Relaxed structures from a DFT study of interstitial H near the interface of HfO2 on GaAs(110)

They can include metastable forms and reference structures, such as a clean host or a free molecule. Learned potentials proposed many of the starting structures, and made any amorphous part.

A periodic cell (As48Ga48H5Hf39O78, charge -1), relaxed in r2SCAN:
218
Lattice="11.3358 0 0 0 12.0234 0 -0.0142 0.5917 27.5038" pbc="T T T"
As 7.034 0.089 0.001
Ga 8.184 2.252 0.092
As 6.864 4.349 0.249
As 1.227 0.086 0.303
Ga 2.819 2.018 0.442
As 1.317 4.01 0.449
Ga 8.676 10.344 0.478
Ga 8.477 6.126 0.614
As 7.316 8.289 0.646
Ga 2.62 10.123 0.581
As 1.249 8.049 0.718
Ga 2.605 6.008 0.796
Ga 5.838 0.172 2.204
As 9.803 2.166 2.199
Ga 0.009 0.22 2.402
As 4.293 2.106 2.421
Ga 5.655 4.162 2.395
As 4.296 10.227 2.367
Ga 11.302 4.071 2.468
As 4.309 6.193 2.498
Ga 5.686 8.226 2.503
As 9.934 6.122 2.553
As 9.951 10.238 2.551
Ga 11.239 8.182 2.701
Ga 8.517 2.157 4.311
As 1.432 0.21 4.426
As 7.082 0.167 4.354
Ga 2.921 2.159 4.45
As 7.075 4.146 4.413
As 1.463 4.152 4.423
Ga 2.871 10.238 4.404
Ga 8.473 6.149 4.505
Ga 2.861 6.183 4.493
As 1.468 8.204 4.55
As 7.105 8.192 4.492
Ga 8.5 10.218 4.502
As 9.938 2.192 6.349
Ga 5.702 0.184 6.38
Ga 0.041 4.184 6.422
Ga 5.695 4.177 6.446
As 4.267 10.217 6.428
Ga 0.032 0.199 6.456
As 4.283 2.177 6.478
As 4.289 6.19 6.494
As 9.947 6.189 6.465
Ga 0.032 8.201 6.531
Ga 5.686 8.212 6.48
As 9.958 10.207 6.479
As 7.137 0.183 8.368
Ga 8.54 2.205 8.377
As 1.476 4.208 8.413
As 7.11 4.199 8.45
Ga 2.86 10.235 8.45
As 1.429 0.201 8.488
Ga 2.864 2.185 8.48
Ga 2.892 6.208 8.521
Ga 8.532 6.205 8.47
As 1.474 8.202 8.507
As 7.114 8.222 8.472
Ga 8.567 10.208 8.495
As 10.015 2.236 10.355
Ga 0.1 4.235 10.419
Ga 5.654 4.204 10.446
Ga 5.707 12.228 10.352
As 4.259 2.186 10.489
As 9.963 6.206 10.459
Ga 0.091 8.173 10.529
Ga 5.669 8.265 10.459
As 10.032 10.191 10.486
As 4.227 10.253 10.469
As 4.289 6.234 10.553
Ga 0.06 12.238 10.553
As 7.325 12.232 12.203
Ga 8.557 2.324 12.291
As 1.561 4.216 12.402
As 7.08 4.229 12.42
Ga 8.421 6.255 12.367
As 7.067 8.278 12.437
Ga 8.621 10.165 12.477
Ga 2.762 10.252 12.5
Ga 2.943 2.161 12.603
As 1.493 8.149 12.562
Ga 3.006 6.195 12.709
As 1.385 12.274 12.658
Ga 5.71 12.144 13.92
Ga 0.06 4.657 14.234
As 10.079 2.438 14.256
As 9.652 6.29 14.434
Ga 11.217 8.218 14.402
As 4.195 10.274 14.399
Ga 5.757 4.225 14.5
Ga 5.722 8.32 14.504
As 4.405 2.124 14.562
As 9.832 10.211 14.614
Ga 11.112 12.279 14.655
As 4.407 6.24 14.785
H 9.013 2.473 15.338
O 1.201 5.438 15.442
O 6.535 11.74 15.569
H 6.666 8.551 15.72
O 6.985 4.298 16.006
O 0.431 8.108 16.249
O 0.115 0.792 16.5
Hf 4.396 11.992 16.615
Hf 8.299 5.761 16.828
Hf 1.344 6.343 17.096
O 8.681 7.889 17.059
Hf 10.231 9.086 17.314
Hf 7.308 11.712 17.341
O 3.097 1.239 17.467
O 5.889 1.233 17.508
O 8.937 3.901 17.457
O 2.742 10.794 17.46
O 9.141 10.876 17.487
Hf 6.954 2.936 17.62
O 8.503 1.422 17.688
Hf 10.409 2.462 17.708
O 2.806 4.953 17.706
O 6.582 6.479 17.702
O 5.358 10.61 17.732
O 5.042 3.8 17.812
Hf 4.641 5.861 17.815
O 3.389 7.502 17.838
O 0.039 5.05 17.88
Hf 1.296 12.229 18.04
O 1.103 2.468 18.235
Hf 3.171 3.053 18.398
Hf 3.746 9.409 18.516
O 0.026 7.539 18.746
O 0.096 10.456 18.7
O 8.878 6.169 18.793
O 10.824 0.933 19.094
Hf 7.725 7.848 19.061
O 9.391 9.07 19.249
O 7.429 11.256 19.412
O 5.64 8.455 19.473
Hf 9.515 11.454 19.51
O 7.108 3.247 19.65
Hf 10.632 5.71 19.603
O 10.432 3.392 19.717
O 4.914 5.388 19.933
O 2.135 9.108 19.874
O 1.966 0.694 19.981
O 4.341 2.201 20.056
O 2.224 3.791 20.064
Hf 0.087 8.952 20.245
O 4.096 10.522 20.245
Hf 0.758 2.361 20.486
Hf 6.186 10.372 20.687
O 7.305 6.811 20.775
H 7.656 9.112 20.752
O 8.915 1.127 20.895
Hf 8.743 3.27 20.91
Hf 5.502 3.552 20.968
O 0.657 6.304 21.058
Hf 5.31 6.997 21.15
Hf 3.538 0.566 21.209
O 9.399 5.171 21.17
O 10.212 10.582 21.187
O 3.313 7.096 21.437
Hf 2.304 5.178 21.578
O 9.979 7.898 21.648
O 5.491 12.082 21.562
Hf 3.004 9.188 21.755
O 5.193 8.934 21.982
O 0.147 1.227 22.09
O 0.915 3.657 22.144
O 7.223 4.296 22.106
O 1.052 8.852 22.186
O 4.072 4.239 22.254
O 7.525 10.846 22.418
Hf 8.203 6.21 22.514
O 2.872 1.821 22.575
O 3.046 11.073 22.588
O 5.91 2.292 22.672
Hf 9.156 9.525 22.689
Hf 9.634 0.773 22.788
O 9.293 2.879 22.81
O 5.83 6.51 23.078
Hf 0.168 7.189 23.05
O 1.782 5.881 23.394
O 7.711 8.212 23.351
Hf 6.256 12.239 23.401
O 9.988 5.954 23.581
Hf 0.919 2.36 23.753
O 9.985 11.069 23.825
Hf 4.192 2.981 23.946
Hf 5.803 8.644 23.941
O 7.897 1.097 24.046
Hf 7.584 3.133 23.979
O 3.463 8.845 23.974
O 10.21 8.527 24.147
O 7.796 5.288 24.437
O 5.525 10.588 24.356
O 4.572 0.928 24.489
O 10.67 1.389 24.586
Hf 3.4 11.348 24.572
O 1.69 12.395 24.687
O 2.402 3.166 24.847
O 3.981 4.999 24.775
O 0.162 4.181 24.915
O 5.905 3.493 24.984
Hf 5.801 5.647 25.099
O 0.833 7.227 25.175
Hf 2.012 5.208 25.29
O 0.904 9.826 25.324
Hf 9.789 5.052 25.364
Hf 11.252 11.637 25.382
O 5.646 7.559 25.551
Hf 2.5 8.509 25.675
O 8.791 3.34 25.771
Hf 10.686 8.54 26.05
O 3.371 10.28 26.337
O 3.071 6.734 26.421
O 9.7 6.744 26.556
O 9.97 10.392 26.604
H 3.872 2.593 26.804
H 6.392 8.857 26.96

A periodic cell (As48Ga48H5Hf39O78, charge +1), relaxed in r2SCAN:
218
Lattice="11.3358 0 0 0 12.0234 0 -0.0142 0.5917 27.5038" pbc="T T T"
Ga 8.206 2.292 0.122
As 1.254 0.13 0.314
As 6.89 4.396 0.283
Ga 2.834 2.075 0.436
As 1.318 4.065 0.422
Ga 8.685 10.402 0.499
Ga 8.491 6.191 0.633
Ga 2.664 10.175 0.584
As 1.301 8.099 0.719
As 7.329 8.346 0.656
Ga 2.631 6.045 0.802
Ga 5.84 0.203 2.201
As 9.812 2.194 2.198
Ga 0.013 0.245 2.412
As 4.293 2.135 2.417
Ga 5.654 4.189 2.419
As 4.308 10.257 2.38
Ga 11.304 4.105 2.457
As 4.315 6.222 2.51
Ga 5.694 8.254 2.513
As 9.943 6.156 2.561
As 9.958 10.267 2.563
Ga 11.248 8.214 2.7
Ga 8.508 2.167 4.309
As 1.427 0.222 4.432
As 7.074 0.179 4.351
Ga 2.911 2.17 4.447
As 1.457 4.162 4.409
As 7.074 4.157 4.423
Ga 2.86 10.248 4.409
Ga 2.849 6.195 4.494
Ga 8.467 6.164 4.509
As 7.099 8.205 4.505
Ga 8.491 10.23 4.513
As 1.461 8.216 4.556
As 9.921 2.184 6.343
Ga 5.681 0.176 6.373
Ga 0.02 4.177 6.398
Ga 5.674 4.172 6.446
As 4.247 10.21 6.434
Ga 0.012 0.191 6.456
As 4.267 2.17 6.476
As 4.271 6.185 6.493
As 9.931 6.181 6.468
Ga 0.008 8.195 6.532
Ga 5.664 8.207 6.484
As 9.939 10.202 6.495
Ga 8.504 2.179 8.356
As 1.451 4.184 8.386
Ga 2.827 10.207 8.448
As 7.108 12.181 8.367
Ga 2.836 2.161 8.472
As 7.082 4.176 8.451
Ga 2.859 6.187 8.506
Ga 8.5 6.183 8.461
As 1.439 8.179 8.516
As 7.087 8.198 8.482
Ga 8.533 10.184 8.505
As 1.403 12.199 8.491
As 9.967 2.193 10.336
Ga 5.666 12.181 10.339
Ga 0.052 4.189 10.366
Ga 5.62 4.168 10.439
As 4.233 2.145 10.485
As 4.253 6.199 10.538
As 9.922 6.163 10.455
Ga 0.043 8.134 10.532
Ga 5.641 8.225 10.465
As 4.195 10.207 10.471
As 9.986 10.15 10.518
Ga 0.011 12.197 10.537
As 7.262 12.172 12.214
Ga 8.489 2.258 12.251
As 1.514 4.152 12.333
As 7.023 4.174 12.436
Ga 8.37 6.199 12.353
As 7.015 8.217 12.475
Ga 8.555 10.112 12.501
Ga 2.735 10.194 12.492
Ga 2.9 2.115 12.58
As 1.444 8.103 12.577
As 1.363 12.213 12.632
Ga 2.956 6.129 12.665
Ga 5.654 12.087 13.932
Ga 11.317 4.462 14.148
As 10.011 2.302 14.21
As 9.672 6.22 14.4
Ga 11.167 8.192 14.42
As 4.14 10.213 14.421
Ga 5.671 4.124 14.503
Ga 5.639 8.237 14.526
As 4.317 2.042 14.58
Ga 11.138 12.2 14.613
As 9.776 10.189 14.702
As 4.301 6.16 14.774
H 8.952 2.332 15.293
O 1.148 5.023 15.432
O 6.481 11.676 15.597
H 6.566 8.478 15.763
O 7.019 4.069 15.942
O 0.402 8.007 16.322
O 0.088 0.693 16.525
Hf 4.37 11.91 16.621
Hf 8.335 5.51 16.656
Hf 1.554 6.245 16.809
O 8.639 7.941 17.202
O 9.081 3.772 17.279
Hf 10.258 9.083 17.328
O 6.534 6.259 17.378
Hf 7.243 11.589 17.37
O 3.089 1.174 17.491
O 5.858 1.161 17.5
O 2.739 10.738 17.481
Hf 10.411 2.293 17.617
Hf 6.908 2.833 17.631
O 3.221 7.487 17.628
O 8.534 1.272 17.72
O 2.879 4.914 17.714
O 5.085 3.766 17.837
O 5.385 10.487 17.783
O 8.953 10.606 17.895
O 0.226 5.54 18.042
Hf 4.616 5.935 17.967
Hf 1.31 12.18 18.07
O 1.082 2.474 18.197
Hf 3.203 3.016 18.386
Hf 3.704 9.284 18.479
O 8.692 5.914 18.686
O 0.084 10.411 18.666
Hf 7.417 7.489 18.772
O 10.819 0.943 19.14
O 10.578 7.947 19.064
O 5.3 7.776 19.175
O 7.24 11.72 19.495
Hf 10.54 5.938 19.631
Hf 9.327 11.731 19.627
O 7.151 3.215 19.654
O 10.412 3.483 19.678
O 2.152 9.067 19.869
O 1.916 0.692 19.998
O 4.959 5.252 19.951
O 7.747 9.231 20.042
O 4.337 2.15 20.052
O 2.253 3.766 20.053
O 4.168 10.425 20.224
Hf 0.71 2.442 20.439
Hf 0.157 9.15 20.376
Hf 6.192 10.572 20.703
O 7.287 6.898 20.79
H 7.837 8.565 20.754
Hf 8.769 3.417 20.926
O 8.911 1.267 20.984
Hf 5.524 3.471 20.971
O 0.658 6.429 21.02
O 10.14 10.621 21.096
O 9.395 5.315 21.213
Hf 5.273 6.816 21.231
Hf 3.457 0.619 21.262
O 3.307 7.087 21.428
Hf 2.252 5.196 21.551
O 10.023 8.08 21.705
O 5.405 12.146 21.654
O 5.304 8.86 21.841
Hf 3.111 9.181 21.755
O 0.151 1.319 22.093
O 0.876 3.735 22.108
O 7.208 4.379 22.099
O 4.1 4.309 22.225
O 1.132 8.939 22.239
O 7.521 10.891 22.367
O 2.876 1.905 22.595
Hf 8.18 6.289 22.58
O 3.05 11.079 22.59
O 5.935 2.346 22.715
Hf 9.22 9.63 22.792
Hf 9.664 0.935 22.888
O 9.311 3.025 22.85
Hf 0.192 7.272 23.083
O 5.88 6.54 23.153
O 7.744 8.307 23.304
O 1.772 5.923 23.37
Hf 6.261 12.311 23.456
O 9.983 6.076 23.616
Hf 0.934 2.466 23.757
O 10.034 11.19 23.83
Hf 5.795 8.675 23.902
O 3.542 8.803 23.923
Hf 4.219 3.085 23.963
Hf 7.598 3.224 24.021
O 7.914 1.177 24.079
O 10.26 8.626 24.207
O 5.519 10.628 24.303
O 4.585 0.999 24.506
O 7.805 5.362 24.481
O 10.709 1.492 24.629
Hf 3.401 11.433 24.578
O 1.716 12.496 24.678
O 2.423 3.259 24.837
O 4.008 5.086 24.767
O 0.178 4.263 24.889
O 5.915 3.565 25.018
Hf 5.819 5.714 25.209
O 0.889 7.305 25.167
Hf 2.035 5.293 25.293
O 0.966 9.917 25.332
Hf 9.814 5.122 25.393
Hf 11.313 11.717 25.434
O 5.708 7.656 25.551
Hf 2.558 8.567 25.666
O 8.811 3.409 25.784
Hf 10.741 8.613 26.12
O 3.426 10.339 26.308
O 3.127 6.801 26.42
O 9.741 6.822 26.572
O 10.017 10.462 26.617
H 3.874 2.647 26.782
H 6.408 8.924 26.97
As 7.03 0.727 27.496

A periodic cell (As48Ga48H5Hf39O78, net moment 1 μB), relaxed in r2SCAN:
218
Lattice="11.3358 0 0 0 12.0234 0 -0.0142 0.5917 27.5038" pbc="T T T"
As 7.059 0.15 -0.002
Ga 8.221 2.309 0.112
As 1.261 0.143 0.313
As 6.902 4.407 0.288
Ga 2.842 2.086 0.441
As 1.331 4.077 0.434
Ga 8.699 10.413 0.493
Ga 8.504 6.2 0.633
Ga 2.66 10.182 0.583
As 1.291 8.114 0.718
As 7.343 8.357 0.661
Ga 2.632 6.067 0.801
Ga 5.852 0.217 2.202
As 9.825 2.208 2.201
Ga 0.028 0.26 2.412
As 4.306 2.149 2.421
Ga 5.668 4.205 2.419
As 4.318 10.27 2.374
Ga 11.318 4.118 2.462
As 4.326 6.237 2.505
Ga 5.707 8.269 2.513
As 9.956 6.169 2.565
As 9.97 10.282 2.562
Ga 11.26 8.229 2.701
Ga 8.524 2.182 4.31
As 1.443 0.236 4.434
As 7.089 0.194 4.353
As 1.474 4.177 4.415
As 7.087 4.172 4.426
Ga 2.878 10.263 4.407
Ga 2.928 2.185 4.451
Ga 2.866 6.211 4.493
Ga 8.482 6.178 4.511
As 7.114 8.22 4.505
Ga 8.507 10.246 4.512
As 1.476 8.232 4.556
As 9.938 2.2 6.344
Ga 5.7 0.192 6.378
Ga 0.039 4.193 6.406
As 4.265 10.227 6.432
Ga 0.031 0.208 6.46
As 4.285 2.186 6.48
Ga 5.693 4.188 6.453
As 4.29 6.201 6.491
As 9.947 6.197 6.47
Ga 0.027 8.21 6.533
Ga 5.684 8.223 6.487
As 9.957 10.218 6.493
Ga 8.527 2.197 8.361
As 1.47 4.2 8.393
Ga 2.846 10.224 8.447
As 7.129 12.197 8.369
As 1.42 0.193 8.495
Ga 2.857 2.177 8.478
As 7.102 4.192 8.458
Ga 2.88 6.203 8.506
Ga 8.523 6.199 8.468
As 1.46 8.194 8.513
As 7.108 8.215 8.483
Ga 8.556 10.2 8.507
As 9.984 2.212 10.342
Ga 5.688 12.195 10.345
Ga 0.077 4.205 10.381
As 4.257 2.16 10.486
Ga 5.645 4.184 10.453
As 4.277 6.214 10.532
As 9.943 6.178 10.46
Ga 0.067 8.147 10.533
Ga 5.665 8.242 10.472
As 4.215 10.223 10.466
As 10.012 10.165 10.514
Ga 0.031 12.218 10.549
As 7.291 12.181 12.208
Ga 8.501 2.277 12.259
As 1.541 4.166 12.346
Ga 8.397 6.212 12.369
As 7.038 4.193 12.454
As 7.04 8.233 12.479
Ga 8.589 10.124 12.504
Ga 2.75 10.216 12.485
Ga 2.93 2.125 12.586
As 1.472 8.116 12.567
As 1.378 12.236 12.643
Ga 2.986 6.144 12.661
Ga 5.711 12.076 13.952
As 10.016 2.317 14.209
Ga -0.004 4.465 14.159
As 9.693 6.219 14.409
Ga 11.195 8.184 14.412
As 4.151 10.234 14.405
Ga 5.647 8.262 14.528
As 4.37 2.048 14.568
Ga 5.708 4.143 14.551
Ga 11.146 12.227 14.644
As 9.816 10.193 14.688
As 4.314 6.179 14.768
H 8.975 2.366 15.31
O 1.14 4.994 15.473
O 6.537 11.609 15.59
H 6.572 8.534 15.763
O 7.03 4.072 15.98
O 0.457 8.006 16.3
O 0.093 0.748 16.535
Hf 4.354 11.959 16.599
Hf 8.339 5.583 16.718
Hf 1.584 6.241 16.824
O 8.737 7.881 17.108
O 9.075 3.804 17.318
Hf 10.291 9.062 17.303
O 6.53 6.334 17.377
Hf 7.162 11.317 17.401
O 5.914 1.087 17.486
O 3.107 1.211 17.494
O 2.686 10.768 17.462
Hf 6.95 2.777 17.641
O 3.24 7.489 17.645
Hf 10.416 2.348 17.668
O 2.928 4.914 17.698
O 5.247 10.488 17.723
O 8.625 1.272 17.864
O 5.132 3.749 17.871
O 9.017 10.594 17.872
Hf 4.653 5.947 18.002
O 0.282 5.58 18.102
Hf 1.312 12.221 18.081
O 1.117 2.515 18.216
Hf 3.234 3.034 18.406
Hf 3.658 9.316 18.472
O 8.718 6.023 18.693
Hf 7.386 7.665 18.748
O 0.098 10.488 18.686
O 10.63 8.008 19.066
O 10.888 0.998 19.191
O 5.289 7.803 19.214
O 7.246 11.657 19.488
Hf 9.345 11.802 19.54
Hf 10.532 6.008 19.643
O 7.161 3.224 19.666
O 10.436 3.508 19.69
O 2.14 9.111 19.883
O 1.96 0.718 20.007
O 4.945 5.257 19.972
O 4.368 2.151 20.073
O 2.291 3.79 20.072
O 4.191 10.425 20.227
O 7.806 9.206 20.277
Hf 0.744 2.464 20.445
Hf 0.148 9.245 20.385
Hf 6.223 10.55 20.743
O 7.271 6.902 20.799
Hf 8.786 3.429 20.918
H 7.777 8.454 20.91
O 8.902 1.291 20.971
Hf 5.541 3.483 20.98
O 0.662 6.421 21.06
O 10.128 10.703 21.092
O 9.398 5.334 21.216
Hf 5.279 6.83 21.236
Hf 3.488 0.625 21.272
O 3.305 7.107 21.433
Hf 2.267 5.212 21.565
O 10.059 8.108 21.682
O 5.428 12.141 21.678
Hf 3.117 9.195 21.753
O 5.302 8.868 21.874
O 0.164 1.333 22.095
O 0.9 3.748 22.128
O 7.22 4.38 22.111
O 4.118 4.316 22.25
O 1.139 8.973 22.248
O 7.533 10.93 22.43
O 2.893 1.908 22.61
Hf 8.176 6.289 22.574
O 3.065 11.088 22.601
O 5.946 2.349 22.732
Hf 9.209 9.65 22.748
O 9.324 3.028 22.845
Hf 9.668 0.929 22.852
Hf 0.201 7.293 23.063
O 5.879 6.544 23.17
O 7.745 8.314 23.302
O 1.794 5.949 23.388
Hf 6.275 12.322 23.481
O 9.989 6.097 23.61
Hf 0.939 2.468 23.759
O 10.049 11.192 23.814
Hf 5.807 8.685 23.92
O 3.546 8.813 23.937
Hf 4.226 3.09 23.974
Hf 7.612 3.226 24.014
O 7.934 1.19 24.088
O 10.246 8.645 24.188
O 5.522 10.635 24.331
O 4.588 1.009 24.532
O 7.817 5.367 24.482
O 10.708 1.497 24.62
Hf 3.409 11.442 24.584
O 1.717 12.501 24.684
O 2.426 3.265 24.848
O 4.015 5.087 24.794
O 0.184 4.276 24.895
O 5.931 3.573 25.023
Hf 5.829 5.719 25.201
O 0.878 7.32 25.172
Hf 2.038 5.299 25.293
O 0.961 9.925 25.331
Hf 9.82 5.141 25.382
Hf 11.304 11.728 25.414
O 5.721 7.658 25.569
Hf 2.55 8.577 25.659
O 8.826 3.424 25.792
Hf 10.732 8.626 26.089
O 3.419 10.345 26.317
O 3.119 6.817 26.425
O 9.74 6.833 26.572
O 10.012 10.479 26.61
H 3.887 2.661 26.794
H 6.422 8.926 26.974

A periodic cell (As48Ga48H5Hf39O78, net moment 1 μB), relaxed in r2SCAN:
218
Lattice="11.3358 0 0 0 12.0234 0 -0.0142 0.5917 27.5038" pbc="T T T"
As 7.022 0.14 -0.002
Ga 8.173 2.306 0.08
As 1.234 0.142 0.287
As 6.864 4.403 0.287
Ga 2.813 2.076 0.438
As 1.31 4.062 0.456
Ga 8.669 10.403 0.467
Ga 8.479 6.185 0.629
As 7.316 8.34 0.645
Ga 2.626 10.178 0.553
As 1.248 8.117 0.714
Ga 2.585 6.069 0.799
Ga 5.833 0.203 2.198
As 9.799 2.195 2.187
Ga 0.014 0.251 2.388
As 4.291 2.138 2.417
Ga 5.646 4.196 2.412
As 4.295 10.259 2.352
Ga 11.296 4.097 2.463
As 4.302 6.231 2.495
Ga 5.687 8.258 2.495
As 9.949 10.274 2.545
As 9.942 6.156 2.558
Ga 11.242 8.22 2.696
Ga 8.516 2.166 4.293
As 1.433 0.223 4.421
As 7.079 0.181 4.35
Ga 2.922 2.169 4.444
As 1.466 4.165 4.413
As 7.075 4.162 4.423
Ga 2.873 10.247 4.385
Ga 2.86 6.197 4.485
Ga 8.476 6.163 4.497
As 7.107 8.209 4.487
Ga 8.502 10.233 4.498
As 1.466 8.221 4.553
As 9.939 2.188 6.326
Ga 0.036 0.189 6.449
Ga 5.707 0.171 6.378
Ga 0.047 4.174 6.404
As 4.268 10.21 6.411
As 4.288 2.17 6.475
Ga 5.702 4.168 6.458
As 4.292 6.189 6.487
As 9.95 6.181 6.455
Ga 0.033 8.189 6.534
Ga 5.694 8.203 6.474
As 9.959 10.203 6.482
Ga 8.549 2.169 8.349
As 1.483 4.182 8.393
Ga 2.86 10.199 8.424
As 7.144 12.178 8.368
Ga 2.874 2.155 8.477
As 7.117 4.173 8.466
Ga 2.901 6.175 8.51
Ga 8.547 6.173 8.457
As 1.467 8.176 8.518
As 7.125 8.194 8.469
Ga 8.579 10.174 8.505
As 1.433 12.199 8.486
As 10.024 2.183 10.313
Ga 0.125 4.168 10.405
As 9.975 6.148 10.443
As 4.232 10.201 10.431
Ga 5.709 12.161 10.353
As 4.279 2.136 10.483
Ga 5.67 4.151 10.476
As 4.297 6.191 10.537
Ga 5.684 8.216 10.456
As 10.045 10.141 10.507
Ga 0.11 8.105 10.566
Ga 0.077 12.186 10.562
Ga 8.551 2.228 12.229
As 7.321 12.151 12.193
Ga 8.419 6.195 12.334
As 1.57 4.126 12.387
As 7.09 4.152 12.462
As 7.058 8.216 12.45
Ga 8.626 10.093 12.505
Ga 2.809 10.183 12.468
Ga 2.983 2.079 12.605
As 1.529 8.082 12.596
Ga 3.043 6.075 12.696
As 1.417 12.201 12.662
Ga 5.887 11.932 14.062
As 10.022 2.321 14.166
Ga 11.316 4.483 14.188
As 9.692 6.265 14.352
Ga 11.213 8.193 14.424
As 4.22 10.167 14.371
As 4.503 1.945 14.544
Ga 5.695 8.18 14.528
Ga 5.846 4.028 14.63
As 9.845 10.191 14.653
Ga 11.14 12.247 14.657
As 4.431 6.069 14.768
H 8.968 2.332 15.25
O 1.132 5.074 15.457
O 6.749 11.504 15.647
H 6.644 8.459 15.733
O 7.169 3.898 16.13
O 0.361 8.036 16.33
O 0.084 0.8 16.508
Hf 4.204 11.91 16.567
Hf 8.407 5.55 16.687
O 9.75 4.151 16.894
Hf 1.529 6.284 16.868
O 8.646 7.872 17.164
Hf 10.184 9.098 17.325
O 3.026 1.22 17.439
O 6.492 6.225 17.375
O 2.587 10.764 17.45
O 5.789 0.883 17.539
O 3.185 7.467 17.521
O 5.061 10.312 17.468
Hf 6.976 11.075 17.546
Hf 10.473 2.494 17.608
Hf 6.759 2.604 17.724
O 2.85 4.891 17.695
O 5.03 3.693 17.8
O 8.979 10.743 17.762
O 8.639 1.653 17.908
Hf 4.59 5.887 17.967
Hf 1.249 12.229 18.086
O 1.109 2.562 18.223
O 0.359 5.701 18.258
Hf 3.154 3.025 18.428
Hf 3.585 9.255 18.439
O 0.021 10.503 18.65
O 8.69 5.884 18.678
Hf 7.269 7.497 18.785
O 6.941 9.434 18.938
O 10.495 8.052 19.089
O 10.898 1.043 19.178
O 5.107 7.584 19.189
O 7.264 11.812 19.527
Hf 9.334 11.899 19.48
O 7.071 3.22 19.667
O 10.401 3.569 19.679
Hf 10.475 6.054 19.701
O 2.064 9.121 19.851
O 1.951 0.726 19.99
O 4.355 2.131 20.04
O 4.885 5.169 19.962
O 2.25 3.763 20.118
O 4.259 10.276 20.14
Hf 0.076 9.278 20.389
Hf 0.68 2.454 20.466
Hf 6.374 10.445 20.725
O 7.2 6.968 20.772
O 8.909 1.355 20.933
Hf 8.731 3.452 20.89
Hf 5.48 3.468 21.007
O 10.037 10.719 21.004
O 0.605 6.411 21.11
H 7.873 9.307 21.116
O 9.314 5.364 21.235
Hf 5.198 6.769 21.219
Hf 3.487 0.628 21.255
O 3.242 7.087 21.428
Hf 2.199 5.195 21.59
O 5.392 12.034 21.644
O 10.02 8.103 21.664
Hf 3.101 9.19 21.689
O 5.261 8.821 21.877
O 0.083 1.322 22.101
O 7.14 4.398 22.091
O 0.825 3.741 22.15
O 1.099 8.978 22.218
O 4.065 4.325 22.276
O 3.012 11.074 22.533
O 7.636 11.162 22.461
O 2.859 1.904 22.583
Hf 8.102 6.339 22.573
O 5.875 2.323 22.73
Hf 9.081 9.642 22.68
Hf 9.541 0.902 22.837
O 9.245 3.034 22.823
Hf 0.152 7.321 23.058
O 5.826 6.529 23.173
O 1.743 5.953 23.41
O 7.673 8.329 23.404
Hf 6.218 12.329 23.45
O 9.925 6.117 23.6
O 10.055 11.174 23.746
Hf 0.852 2.44 23.756
Hf 5.72 8.66 23.918
O 3.467 8.843 23.921
Hf 4.151 3.065 23.987
Hf 7.551 3.239 23.998
O 7.861 1.226 24.128
O 10.179 8.649 24.166
O 5.484 10.624 24.281
O 4.503 0.983 24.524
O 7.756 5.375 24.471
Hf 3.345 11.404 24.53
O 10.618 1.485 24.615
O 1.651 12.474 24.635
O 2.346 3.24 24.848
O 3.942 5.062 24.816
O 0.114 4.272 24.908
O 5.867 3.567 25.015
Hf 5.757 5.711 25.182
O 0.812 7.316 25.181
Hf 1.965 5.28 25.295
O 0.916 9.905 25.326
Hf 11.233 11.705 25.347
Hf 9.752 5.156 25.356
O 5.587 7.638 25.58
Hf 2.5 8.565 25.647
O 8.763 3.437 25.787
Hf 10.672 8.62 26.045
O 3.372 10.339 26.295
O 3.041 6.801 26.429
O 9.689 6.825 26.572
O 9.956 10.486 26.584
H 3.863 2.673 26.796
H 6.396 8.872 26.955
